DFT results

When BaGa3Ge15In5Sr3 (R3) is calculated with r²SCAN, the K0 is 49 GPa.
When cobalt gallium nitride (CoGa4N5) (P3m1) is calculated with GGA-PBEsol, the K0 is 201 GPa.